{"compound": "SnGa8GeO16", "space_group": "P-1, #2", "system": "-3% biaxial strain in the (010) plane", "method": "HSE06@PBE", "theoretical minimum direct band gap [eV]": 4.241}